## hydroxylated α-cristobalite SiO2(101) (single silanols, 4.9 OH/nm²), surface O atom (bonded to Si, and to W of the adsorbate; 0.1 Å above the adsorbate-free surface's top heavy atom) beside the adsorbed product of the step O-WF5* + BEt3 → O-WEtF4* + BEt2F (earlier: WF6 binds at O-H and loses F as HF), surface coverage 0.61 nm⁻²
r²SCAN+rVV10 results
remark: the product may have lower forms
bonded O–Si distance: 1.65 Å
r(O_surf–W_ads): 1.83 Å